According to rev-vdW-DF2, the band of the antisymmetric Ga-C stretch of CH3 bonded to Ga (one mode per cell) at the reacting site after the step GaMe3 → GaMe2* + Me* on Ir(111) (clean) (1.0 nm² cell) (remark: such values missed their lab check in r2SCAN+rVV10; the product may have lower forms) has an ω_harm of 513 1/cm.
According to RPBE ΔSCF on r2SCAN+rVV10 geometries, an F atom (in F5Mo; bonded to Mo; F-Mo 1.85 Å; one of 2 alike) of reacted MoF6 (split into F5Mo (on O and W) and F (on W)) on half-monolayer (2×1) phase of O in triply coordinated sites on W(110) (coverage 0.88 per nm²) (remark: not checked against measurements; other products may be lower) has a ΔBE(F 1s) vs. F bonded to Mo in MoF6(g) (adsorbate-free surface work function Φ added) of -4.25 eV.
At the optB88-vdW//rev-vdW-DF2 level, SiH3 adsorbed on Ru/Si-terminated CsCl-type RuSi(110) precovered with 2.1 tmm per nm² (0.97 nm² cell, tmm: trimethylenemethane) (remark: the same calculation in rev-vdW-DF2 missed its lab check on clean surfaces) shows a formation energy ΔE_f with respect to gaseous SiH4 and H2 of -1.35 eV and an adsorption energy difference from the bare surface (positive if weaker) of -0.14 eV.
At the rev-vdW-DF2//r2SCAN+rVV10 level, the ligand transfer F* + AlCl(CH3)2 → CH3* + AlFCl(CH3), which hands CH3 to a top In atom (originally bonded to 3 O and 3 F; already with 2 CH3 in place of as many F; already 2.7 Å from its original site) on fluorinated bixbyite In2O3(111), with 3.4 F per nm² (1.78 nm² cell) (remark: not checked against measurements; other bonds change too) shows an energy of reaction between the separated reactants and the separated products of -0.16 eV, an energy change from the separated reactants to the products as adsorbed, desorption not included of -1.96 eV and an energy of the desorbed gaseous product relative to its adsorbed state of 1.80 eV.
At the rev-vdW-DF2 level, an ordered monolayer of the phosphonic acid C12H27O3P (R-PO(OH)2 → RPO3H* + H*, R = dodecyl, H* on a surface anion) on uncoated beta-Ga2O3(010) (1.46 molecules per nm², 1 per cell) (remark: this kind of calculation missed its lab check; protons moved, so the layer isn't quite the equation's product) shows a SAM thickness (uncoated surface's top atom to molecules' top atom, H atoms excluded) of 6.4 angstrom.
At the r2SCAN+rVV10 level, a slab model of the monoclinic Hf0.5Zr0.5O2 (-111) surface (P21/c, free-standing, 6 cation layers) (Hf and Zr in alternate planes, bare, doped with 1 Zn for Hf and 1 O vacancy per 44 Å² cell, dopants in the second cation layer) (remark: not checked against measurements) shows a layer-resolved mean bond-vector change on doping, cation layer 1 from the dopant side of 0.86 angstrom, a layer-resolved mean bond-vector change on doping, cation layer 2 from the dopant side of 0.50 angstrom, a layer-resolved mean bond-vector change on doping, cation layer 3 from the dopant side of 0.20 angstrom, a layer-resolved mean bond-vector change on doping, cation layer 4 from the dopant side of 0.09 angstrom, a layer-resolved mean bond-vector change on doping, cation layer 5 from the dopant side of 0.05 angstrom and a layer-resolved mean bond-vector change on doping, cation layer 6 from the dopant side of 0.03 angstrom.
At the r2SCAN+rVV10 level, the reaction SiF4(g) → SiF3* + F* (dissociative adsorption; SiF3 goes to the Si atom and F to the C atom) at an atom of a step's edge and the lower terrace's nearest (bare Si and bare C) on otherwise hydrogen-covered (000-1) face of 4H-SiC with bilayer steps (2.62 nm² cell) shows a d(Si–Si) at the TS (bond formed) of 2.50 angstrom, a d(F–C) at the TS (bond formed) of 2.29 angstrom, a R(Si-F) in the transition-state geometry, bond broken of 1.71 angstrom and a lower-bound estimate of the transition structure's imaginary frequency of 288 1/cm.
According to RPBE, an isolated Na adatom on clean Ta-terminated θ-TaN(0001) (remark: the same calculation in r2SCAN+rVV10 missed its lab check on metal adatoms) has an E_ads (vs. isolated atom, negative = bound) of -2.144 eV.
According to HSE06, a substitutional As impurity at the O site (As_O) in orthorhombic Hf1 O2 in No. 29 (on the 4a site with 3 Hf + 1 O neighbours at a mean 2.21 Å) has an As–O nearest-neighbour bond length for charge +7 of 1.80 angstrom and an As dopant offset from the lattice site at q = +7 of 1.76 angstrom.
According to LC-ωPBE-D3(BJ)/SMD//B3LYP-D4, the rupture of the Sc–O linkage of Sc(OH)2(H2O)–OSi(OH)3 (a molecular model of scandium silicate) on reaction with HCl in water (3 further explicit waters, etchant at 1 mol/L, its parts already together, a path on which the metal first binds the new group) (remark: this method missed its lab check; includes the metal's uptake of water; the metal may hold too few waters; forms with a further bridge, which can be much lower, were left out) has a reactant-complex free energy at 25 °C, referenced to the free reactants of -94.8 kJ/mol, a free energy of the Sc–Cl bond-forming transition state TS1 relative to the isolated reactants at 25 °C of -68.5 kJ/mol, a ΔG of the first intermediate (bond unbroken, new non-aqua ligand on the metal) vs. separated reactants at 25 °C of -86.7 kJ/mol, a G_rel of the 2nd TS (2 H transfers, T = 25 °C, zero at isolated reactants) of -55.7 kJ/mol, a ΔG(IM2) relative to isolated reactants (bond unbroken, new metal-bound group other than H₂O, T = 25 °C) of -66.5 kJ/mol and a ΔG(TS3, Sc–O cleavage) vs. separated reactants at 25 °C of -41.3 kJ/mol.
According to BEEF-vdW on rev-vdW-DF2 geometries, an ordered monolayer of the alkyne C10H18 (R-C≡CH → RCC* + ½ H2, R = octyl) on unmodified nickel (111) (5.5 molecules per nm², 2 per cell) (remark: not checked against measurements) has an energy change per molecule on reaction of the gas with the uncoated surface (negative if energy is released) of -1.59 eV and a Φ_bare of 5.28 eV.
At the ωB97M-V/SMD//B3LYP-D4 with no outer waters level, the half-reaction [GeF2(OH)2(H2O)2](aq) + 2 H⁺(aq) + 2 e⁻ ⇌ [GeF2(H2O)](aq) + 3 H2O (remark: this method missed its lab check; the method's mean absolute error on like measurements is 0.49 V) shows an E°_red (vs. SHE) of 0.06 V.
According to rev-vdW-DF2, cleavage of hydrogen from surface-bound CHNH2, with CHNH and H both staying adsorbed, on Mo5Si3(110) terminated by silicon has a breaking N-H bond distance at the TS of 1.55 angstrom, an imaginary frequency of the transition state (magnitude, rigid slab) of 1073 1/cm, a q_ads(TS), net Bader charge of -0.86 e and a ZPE correction to the forward barrier of -0.24 eV.
According to G0W0@ωB97X-D3(BJ)//ωB97X-D3(BJ), gaseous NiCl2(py) (name: dichloro(pyridine)nickel) (remark: not checked against measurements) has an ionization energy of occupied level 7, counted from the highest, degenerate levels grouped of 11.0 eV, an ionization energy of occupied level 8, counted from the highest, degenerate levels grouped of 11.2 eV, an ionization energy of occupied level 9, counted from the highest, degenerate levels grouped of 11.3 eV, an ionization energy of occupied level 10, counted from the highest, degenerate levels grouped of 11.3 eV, an ionization energy of occupied level 11, counted from the highest, degenerate levels grouped of 11.4 eV and an ionization energy of occupied level 12, counted from the highest, degenerate levels grouped of 11.6 eV.
At the r2SCAN ΔSCF on r2SCAN+rVV10 geometries level, a Mo atom (bonded to 12 C, and to Si of the surface) of intact adsorbed Mo(C6H6)2 on dehydrated a-SiO2 (strained, exposed Si sites, 1.4 free OH nm⁻²) (coverage 0.69 per nm²) (remark: its lab check passed, but had no case like this; one small patch, and a learned potential made the glass; the surface is metastable, as it has a lower form; its calibration, in a metal, may not carry over; less sure for a transition metal in a compound) shows a Mo 3d5/2 binding energy (referenced to the vacuum level of the adsorbate-free surface, calibrated to one measured line) of 234.26 eV.
According to PBEsol on HSE06 geometries, the Hf–N complex (Hf_Ge–N_O) in quartz-type GeO2 (charge +1, spin 1, about C1 symmetry) has a total net spin on germanium atoms of 0.01 electrons, a total net spin on hafnium atoms of -0.02 electrons, a total net spin on nitrogen atoms of 1.78 electrons and a total net spin on oxygen atoms of 0.23 electrons.
At the LAK on r2SCAN geometries level, an O atom (neighbours Ga at 1.84 Å (which has 5 O), Zn at 1.88 Å (4 O), Zn at 1.94 Å (4 O); 2.76 Å from the defect) at an O vacancy holding one H (charge +1; as H on metal; the missing O was bonded to 1 In, 1 Ga and 1 Zn; nearest metals Zn at 1.9 Å, In at 2.2 Å, In at 3.0 Å, Zn at 3.1 Å and Zn at 3.1 Å) in amorphous indium gallium zinc oxide with an atomic ratio of In:Ga:Zn = 2:1:3 (remark: such values missed their lab check; a learned potential made the glass; includes a lasting rearrangement of the glass) shows a ¹⁷O quadrupolar coupling constant C_Q of 2.28 MHz and an asymmetry parameter of the nuclear quadrupole interaction of 0.33.
At the level of a mean-field microkinetic model on rev-vdW-DF2 (worse than guessing on published processes), thermal ALD of PtSi on Si-terminated PtSi(011) (axes b < a < c) from Pt(MeCp)(CH3)3, then SiH3CH3 (doses: 10 Pa for 2 s then 100 Pa for 10 s, with 5 s purges) (remark: this model missed its lab check; growth from the precursor alone may be false; the model has no sink for the precursor's carbon, so any that stays limits growth; saturation is unsure, as dense layers rebuild the surface; no growth of PtSi; that may be false, as this functional puts deposition too far uphill) shows a net Pt gain per ALD cycle at a substrate temperature of 100 °C of 0.00 atoms/nm² and a net Si gain per ALD cycle at a substrate temperature of 100 °C of 0.00 atoms/nm².
According to ωB97M-V//ωB97X-D3(BJ), the gas-phase dissociation Sc(tBu)Cl2⁻ → Sc(tBu)Cl⁻ (rearranged) + Cl (remark: not checked against measurements) has a 0 K dissociation energy of 5.67 eV.
At the HSEsol level, Mg on Ga's site next to a vacancy of As in zinc-blende GaAs in F-43m (in its lowest form at each charge) (remark: the spin is unsure) shows a (-/2-) CTL above the VBM of 1.03 eV, a rate of change with pressure of E_T − E_V for the (-1/-2) level of -17 meV/GPa and a ∂(E_CBM − ε(-1/-2))/∂P of 127 meV/GPa.
According to ωB97M-V/SMD//B3LYP-D4, the aqueous oxidation of the Si-H bond of SiH3-H by H2SO5 (3 further explicit waters, etchant at 1 mol/L, its parts already together, one-step oxidation) (remark: this method missed its lab check) has a reactant-complex free energy at 25 °C, referenced to the free reactants of 26.0 kJ/mol and a G_rel of the product complex (25 °C, reference: infinitely separated reactants) of -407.7 kJ/mol.
At the HSE06 level, a V_O carrying 2 extra F atoms near the amorphous Al2O3/orthorhombic Hf0.5Zr0.5O2(100) interface (0.0 Å into the amorphous Al2O3 from interface 1) (remark: one site in one model; shallow levels aren't counted; includes a wider rearrangement of the stack) shows a stable charge state (E_F at VBM of orthorhombic Hf0.5Zr0.5O2) of 2 e and a stable charge state with the Fermi level at the CBM of orthorhombic Hf0.5Zr0.5O2 of -2 e.
According to r2SCAN ΔSCF on r2SCAN+rVV10 geometries, a C atom (in C2F3O2; bonded to 3 F and C) of reacted CF3COOH (split into C2F3O2 (on Cu) and H (on O)) on bare, unpassivated (111) Cu2O (coverage 0.81 per nm²) (remark: not checked against measurements; another termination may be more stable; the surface is metastable, as it has a lower form; includes a rearrangement of the slab; other products may be lower; less sure, as electrons probably drifted into a level that the hole pulls down) has a ΔBE(C 1s) vs. C bonded to 3 F and C in CF3COOH(g) of -2.12 eV and a ΔBE_final-state(C 1s) vs. C bonded to 3 F and C in CF3COOH(g) of -1.47 eV.
At the LDA level, perovskite CaTiO3 with 1 Ca replaced by Sr and 1 Ti by Zr in a supercell of 8 formula units (one quasi-random cell, stress-free, space group P1, pseudocubic axes a ≤ b ≤ c, single domain at 0 K and fixed strain) (remark: the same calculation in r2SCAN+rVV10 missed its lab check; the perovskite cell's tilts and polarity may come from its cation order; the cell is polar, so this may be a frozen ferroelectric's response; r2SCAN+rVV10 overestimates undoped CaTiO3's permittivity) shows a minimum eigenvalue of the total (electronic + ionic) dielectric tensor of 104, a middle principal value of the diagonalised static permittivity tensor of 217 and a static dielectric constant ε_s (largest principal component) of 254.
At the PBEsol on r2SCAN geometries level, dissolved Rh in TiAl3 in I4/mmm (rich limits set by the pure elements or spontaneous vacancies, ignoring other compounds) (remark: the same calculation in r2SCAN missed its lab check; this route is in doubt) shows a Q (V_Al mechanism, equilibrium, Ti-rich, from the most stable site) of 2.84 eV and an activation energy for Al-vacancy-mediated diffusion at equilibrium under Al-rich conditions, referenced to the most stable site of 4.87 eV.
At the ωB97M-V/SMD//B3LYP-D4 level, the aqueous acid etch step on an oxidized Ge nitride surface (cluster GeF3-NH2, Ge-N bond hydrolyzed with H3O⁺) (3 further explicit waters, etchant at 1 mol/L, associative path) (remark: this method missed its lab check) shows a Gibbs energy of activation at 25 °C taken as the largest increase from the reactants or any preceding minimum of 101.1 kJ/mol and a log10 of the reaction rate per bond in 1/s from the Eyring equation at 25 °C with 1 M etchant of -4.9.
According to PW6B95-D3(BJ)//ωB97X-D3(BJ), the protonolysis channel of the gas-phase RhF6 + HN(CH3)2 reaction leading to Rh(N(CH3)2)F5 + HF (remark: the same calculation in ωB97M-V missed its lab check on activation energies) has an enthalpic barrier on the quartet potential energy surface at 298 K with respect to infinitely separated reactants of -120.8 kJ/mol.
At the RPBE level, Sn at the Ru(0001)/TiN(111) coincidence interface with Ti-terminated TiN (one solute atom per 1.01 nm², matched at 16:13 surface cells, rotated by 13.9°, TiN strained by 0.3% and 0.3%) (remark: not checked against measurements; an idealized interface, with no sites tried inside the TiN) shows an E_seg,min (from a bulk Ru substitutional site, negative if bound) of -0.74 eV.
According to r²SCAN, N-on-O substitutional defect near the amorphous HfO2/amorphous InGa3Zn2O8 heterointerface (1.1 Å into the amorphous HfO2 from interface 1, at a site bonded to 3 Hf) (remark: one site in one model; shallow levels aren't counted; includes a wider rearrangement of the stack; a more oxidized form may be more stable) has an energetically favored charge state with the Fermi level at the top of the valence band of amorphous InGa3Zn2O8 of 5 e and a stable charge state with the Fermi level at the conduction band minimum of a-InGa3Zn2O8 of -1 e.
According to G0W0@ωB97X-D3(BJ)//ωB97X-D3(BJ), gaseous ZnEt(nPr) (name: ethyl(propyl)zinc) (remark: not checked against measurements) has an ionization energy of occupied level 14, counted from the highest, degenerate levels grouped of 19.8 eV, an ionization energy of occupied level 15, counted from the highest, degenerate levels grouped of 21.7 eV, an ionization energy of occupied level 16, counted from the highest, degenerate levels grouped of 23.6 eV and an ionization energy of occupied level 17, counted from the highest, degenerate levels grouped of 24.6 eV.
According to r2SCAN+rVV10, a bilayer van der Waals heterostructure of MgBr2 on ZrSe2 with parallel AbC BcA stacking (sites lettered from the bottom, anions in capitals, strained to a common lattice) (remark: not checked against measurements) has an E_rel (reference: AbC AbC stacking) of 9.19 meV per unit cell, a van der Waals gap (distance between facing atomic planes) of 3.296 angstrom, a ΔV (top vacuum − bottom vacuum) of 73.4 mV, an interlayer shear frequency ω_S in the rigid-layer model of 12.5 1/cm, a wavenumber of the rigid-layer breathing mode of 30.4 1/cm and a Δn_e transferred from the lower to the upper layer of -1.81 ×10¹² cm⁻².
At the r2SCAN+rVV10 level, polar orthorhombic (Pca21) ZrO2 with La on 6.25% of the cation sites and compensating vacancies on 1.56% of the O sites (clamped to the polar phase's (111) plane at +1% biaxial strain, in its own lowest orientation, one quasi-random Zr30La2O63 cell) (remark: not checked against measurements) shows a ΔE relative to the polar Pca2_1 film of 0.0 meV per formula unit.